AlB2Sb3 (space group P3m1, trigonal) by r2SCAN (remark: doubtful: it includes the strain energy of another functional's geometry) → formation enthalpy 0.51 eV per atom
AlAs5Ga5P (space group P3m1, trigonal), +0.5% strain applied along the [1-100] axis by GFN1-xTB (tight binding) → E(ε) − E(0) 0.137 meV per atom, uniaxial normal stress (compression negative) 0.395 GPa
Cd2Mn2O9Ta2 (space group P-3c1, trigonal) by PBE+U → lattice parameter along the a axis 5.531 Å, c 14.53 Å
Ba2O6TaTi (space group P4/mmm, tetragonal) by MACE-MPA-0 (machine-learned potential) (remark: without LO-TO splitting) → highest optical phonon frequency at Γ 556 cm^-1
Ge4SSeTe2 (space group Pm, monoclinic) by rev-vdW-DF2 → formation enthalpy -0.17 eV per atom
potassium bismuthide (space group Fm-3m, cubic), under 2 GPa pressure by PBEsol → lattice parameter along the a axis 8.214 Å, density 3.910 g/cm3, average nearest-neighbor distance ⟨dNN⟩ 3.557 Å; vs experimental value: K3Bi (hexagonal, P63/mmc) at ambient pressure: density 2.98 g/cm³ (calculated density)
NbO10Ta3 (space group Pmm2, orthorhombic) by PBE → V/N 12.7 Å³/atom
GeSiSn2 (space group R3m, rhombohedral), -1% strain applied along the [0001] axis by LDA → density of electronic states g(E) within roughly 0.2 eV on either side of the Fermi level 0.181 states/eV per atom, E(ε) − E(0) 0.959 meV per atom, uniaxial normal stress (compression negative) -0.977 GPa
GaO6SbSr2 (space group I4/m, tetragonal) by PBEsol → structural energy difference relative to the P4/mbm form -17.87 meV per atom
Mg6S4SnTe3 (space group Immm, orthorhombic), under biaxial strain of +1% in the (001) plane by PBEsol → lattice parameter along the a axis 3.927 Å, lattice constant b 5.800 Å, c 27.51 Å, density 4.111 g/cm3, average nearest-neighbor distance ⟨dNN⟩ 2.670 Å, shortest Mg–X distance (X in the first shell) 2.561 Å
Pt2Al3 (space group P-3m1) by MEAM (force field) → min. optical phonon freq. at Γ (imag. as negative) 141.2 cm^-1
BiGaIn2Sb2 (space group Imm2, orthorhombic), -1.5% strain applied along the [001] axis by PBEsol → lattice parameter along the a axis 4.597 Å, lattice constant b 4.615 Å, c 18.96 Å, density 6.207 g/cm3, average nearest-neighbor distance ⟨dNN⟩ 2.765 Å, shortest Ga–X distance (X in the first shell) 2.701 Å
CdH2O2, 2D sheet, +2% in-plane biaxial strain by PET-OMat-S (machine-learned potential) → min. optical phonon freq. at Γ (imag. as negative) 197.2 cm^-1
AgAl4Ni3 (space group Cmmm, orthorhombic) by PBE → density of electronic states g(E) within roughly 0.2 eV on either side of the Fermi level 0.341 states/eV per atom
Hf3N5Zr2 (space group R-3m, rhombohedral), -1.5% strain applied along the [010] axis by LDA → density of electronic states g(E) within roughly 0.2 eV on either side of the Fermi level 0.293 states/eV per atom, E(ε) − E(0) 3.288 meV per atom, uniaxial normal stress (compression negative) -6.027 GPa
MnOsTi2 (space group Fm-3m, cubic), under 4.5 GPa pressure by PBE → total magnetic moment per atom 0.11 μ_B/atom